Computed values

wurtzite ZnO (P63mc), Pd on Zn's site, charge +1, 3 unpaired electrons, no free-carrier scattering, 1e20 defects/cm³
functional: r2SCAN + T-matrix and Boltzmann transport
remark: this method missed its lab check on dopants that give free carriers; the defect's scattering is probably a little low; leaves out scattering by the defect's spin or reorientation; the longest shear waves are probably too slow
mean phonon-defect scattering rate τ⁻¹ at a frequency of 0.5 THz: 0.043 ns⁻¹
mean phonon-defect scattering rate τ⁻¹ at a frequency of 1 THz: 0.78 ns⁻¹

rutile GeO2 (P42/mnm), interstitial B, charge +3, no free-carrier scattering, 1e20 defects/cm³
functional: HSE06 (partly with r2SCAN force constants) + T-matrix and Boltzmann transport
remark: the same calculation in r2SCAN missed its lab check on dopants that give free carriers; the defect's scattering is probably a little low
mean phonon-defect scattering rate τ⁻¹ at a frequency of 1.5 THz: 0.82 ns⁻¹
mean phonon-defect scattering rate τ⁻¹ at a frequency of 2 THz: 2.7 ns⁻¹
mean phonon-defect scattering rate τ⁻¹ at a frequency of 3 THz: 17 ns⁻¹
mean phonon-defect scattering rate τ⁻¹ at a frequency of 4 THz: 80 ns⁻¹
mean phonon-defect scattering rate τ⁻¹ at a frequency of 6 THz: 110 ns⁻¹
mean phonon-defect scattering rate τ⁻¹ at a frequency of 8 THz: 130 ns⁻¹

GaInO$_4$Zn (R3m, #160), point defect Na$_{\mathrm{Zn}}$, modeled as ordered, q = -1 defects at 1E20/cm³, no phonon scattering by electrons or holes
functional: PBEsol (partly with r2SCAN force constants) + T-matrix and Boltzmann transport
remark: the same calculation in r2SCAN missed its lab check on dopants that give free carriers; the defect's scattering is probably a little low; the change in the bonds probably reaches beyond the atoms calculated; the real, disordered material conducts heat much less well
mean phonon-defect scattering rate τ⁻¹ at a frequency of 0.5 THz: 0.020 ns⁻¹
mean phonon-defect scattering rate τ⁻¹ at a frequency of 1 THz: 0.30 ns⁻¹
mean phonon-defect scattering rate τ⁻¹ at a frequency of 1.5 THz: 1.8 ns⁻¹

α-Ga$_2$O$_3$, point defect As$_{\mathrm{O}}$, 1×10²⁰ cm⁻³ defects in the +5 charge state, As displaced on relaxation into an interstitial–vacancy-like pair, without phonon–carrier scattering
functional: PBEsol (partly with r2SCAN force constants) + T-matrix and Boltzmann transport
remark: the same calculation in r2SCAN missed its lab check on dopants that give free carriers; the defect's scattering is probably a little low
mean phonon-defect scattering rate τ⁻¹ at a frequency of 1.5 THz: 210 ns⁻¹
mean phonon-defect scattering rate τ⁻¹ at a frequency of 2 THz: 220 ns⁻¹
mean phonon-defect scattering rate τ⁻¹ at a frequency of 3 THz: 330 ns⁻¹
mean phonon-defect scattering rate τ⁻¹ at a frequency of 4 THz: 220 ns⁻¹
mean phonon-defect scattering rate τ⁻¹ at a frequency of 6 THz: 250 ns⁻¹
mean phonon-defect scattering rate τ⁻¹ at a frequency of 8 THz: 260 ns⁻¹

rutile O$_2$Sn (P4$_2$/mnm, #136), point defect Fe$_{\mathrm{Sn}}$, q = -1, S = 5/2, without phonon–carrier scattering, n$_{def}$ = 1×10²⁰ cm⁻³
functional: PBEsol (partly with r2SCAN force constants) + T-matrix and Boltzmann transport
remark: the same calculation in r2SCAN missed its lab check on dopants that give free carriers; the defect's scattering is probably a little low; leaves out scattering by the defect's spin or reorientation
mean phonon-defect scattering rate τ⁻¹ at a frequency of 1.5 THz: 0.48 ns⁻¹
mean phonon-defect scattering rate τ⁻¹ at a frequency of 2 THz: 1.5 ns⁻¹
mean phonon-defect scattering rate τ⁻¹ at a frequency of 3 THz: 16 ns⁻¹
mean phonon-defect scattering rate τ⁻¹ at a frequency of 4 THz: 17 ns⁻¹
mean phonon-defect scattering rate τ⁻¹ at a frequency of 6 THz: 13 ns⁻¹
mean phonon-defect scattering rate τ⁻¹ at a frequency of 8 THz: 21 ns⁻¹

InP, point defect Ni$_{\mathrm{i}}$, q = +1, S = 1/2, n$_{def}$ = 1 × 10²⁰ cm⁻³, no scattering by free electrons or holes
functional: r2SCAN + T-matrix and Boltzmann transport
remark: this method missed its lab check on dopants that give free carriers; the defect's scattering is probably a little low; leaves out scattering by the defect's spin or reorientation
mean phonon-defect scattering rate τ⁻¹ at a frequency of 0.5 THz: 0.040 ns⁻¹
mean phonon-defect scattering rate τ⁻¹ at a frequency of 1 THz: 1.4 ns⁻¹
mean phonon-defect scattering rate τ⁻¹ at a frequency of 1.5 THz: 31 ns⁻¹
mean phonon-defect scattering rate τ⁻¹ at a frequency of 2 THz: 55 ns⁻¹
mean phonon-defect scattering rate τ⁻¹ at a frequency of 3 THz: 49 ns⁻¹

AsIn, point defect Mo$_{\mathrm{In}}$, q = +1, S = 2/2, without phonon–carrier scattering, n$_{def}$ = 1×10²⁰ cm⁻³
functional: PBEsol (partly with r2SCAN force constants) + T-matrix and Boltzmann transport
remark: the same calculation in r2SCAN missed its lab check on dopants that give free carriers; the defect's scattering is probably a little low; leaves out scattering by the defect's spin or reorientation; the host's gap nearly or wholly closes in this functional
mean phonon-defect scattering rate τ⁻¹ at a frequency of 0.5 THz: 0.075 ns⁻¹
mean phonon-defect scattering rate τ⁻¹ at a frequency of 1 THz: 4.8 ns⁻¹
mean phonon-defect scattering rate τ⁻¹ at a frequency of 1.5 THz: 41 ns⁻¹
mean phonon-defect scattering rate τ⁻¹ at a frequency of 2 THz: 51 ns⁻¹

AlN, point defect Fe$_{\mathrm{i}}$, q = +3, S = 1/2, n$_{def}$ = 1 × 10²⁰ cm⁻³, no scattering by free electrons or holes
functional: HSE06 (partly with r2SCAN force constants) + T-matrix and Boltzmann transport
remark: the same calculation in r2SCAN missed its lab check on dopants that give free carriers; the defect's scattering is probably a little low; leaves out scattering by the defect's spin or reorientation
mean phonon-defect scattering rate τ⁻¹ at a frequency of 2 THz: 0.82 ns⁻¹
mean phonon-defect scattering rate τ⁻¹ at a frequency of 3 THz: 4.8 ns⁻¹
mean phonon-defect scattering rate τ⁻¹ at a frequency of 4 THz: 17 ns⁻¹
mean phonon-defect scattering rate τ⁻¹ at a frequency of 6 THz: 170 ns⁻¹
mean phonon-defect scattering rate τ⁻¹ at a frequency of 8 THz: 140 ns⁻¹
mean phonon-defect scattering rate τ⁻¹ at a frequency of 12 THz: 220 ns⁻¹

MgO, point defect Al$_{\mathrm{i}}$, q = +1, defect density 1×10²⁰ cm⁻³, without phonon-carrier scattering
functional: PBEsol (partly with r2SCAN force constants) + T-matrix and Boltzmann transport
remark: the same calculation in r2SCAN missed its lab check on dopants that give free carriers; the defect's scattering is probably a little low
mean phonon-defect scattering rate τ⁻¹ at a frequency of 2 THz: 13 ns⁻¹
mean phonon-defect scattering rate τ⁻¹ at a frequency of 3 THz: 100 ns⁻¹
mean phonon-defect scattering rate τ⁻¹ at a frequency of 4 THz: 430 ns⁻¹
mean phonon-defect scattering rate τ⁻¹ at a frequency of 6 THz: 300 ns⁻¹
mean phonon-defect scattering rate τ⁻¹ at a frequency of 8 THz: 290 ns⁻¹
mean phonon-defect scattering rate τ⁻¹ at a frequency of 12 THz: 320 ns⁻¹

zincblende Ge$_{0.5}$Si$_{0.5}$, point defect Cd$_{\mathrm{Si}}$, modeled as ordered, q = -2 defects at 1E20/cm³, no phonon scattering by electrons or holes
functional: PBEsol (partly with r2SCAN force constants) + T-matrix and Boltzmann transport
remark: the same calculation in r2SCAN missed its lab check on dopants that give free carriers; the real, disordered material conducts heat much less well
mean phonon-defect scattering rate τ⁻¹ at a frequency of 0.5 THz: 0.048 ns⁻¹
mean phonon-defect scattering rate τ⁻¹ at a frequency of 1 THz: 1.4 ns⁻¹
mean phonon-defect scattering rate τ⁻¹ at a frequency of 1.5 THz: 210 ns⁻¹
mean phonon-defect scattering rate τ⁻¹ at a frequency of 2 THz: 57 ns⁻¹
mean phonon-defect scattering rate τ⁻¹ at a frequency of 3 THz: 84 ns⁻¹
mean phonon-defect scattering rate τ⁻¹ at a frequency of 4 THz: 74 ns⁻¹

β-CSi, point defect Ca$_{\mathrm{C}}$, charge state +2, off-center Ca, free-carrier scattering neglected, defect concentration 1×10²⁰ cm⁻³
functional: HSE06 (partly with r2SCAN force constants) + T-matrix and Boltzmann transport
remark: the same calculation in r2SCAN missed its lab check on dopants that give free carriers; the defect's scattering is probably a little low; from a small supercell, whose images affect the defect strongly
mean phonon-defect scattering rate τ⁻¹ at a frequency of 2 THz: 0.86 ns⁻¹
mean phonon-defect scattering rate τ⁻¹ at a frequency of 3 THz: 15 ns⁻¹
mean phonon-defect scattering rate τ⁻¹ at a frequency of 4 THz: 350 ns⁻¹
mean phonon-defect scattering rate τ⁻¹ at a frequency of 6 THz: 120 ns⁻¹
mean phonon-defect scattering rate τ⁻¹ at a frequency of 8 THz: 180 ns⁻¹
mean phonon-defect scattering rate τ⁻¹ at a frequency of 12 THz: 170 ns⁻¹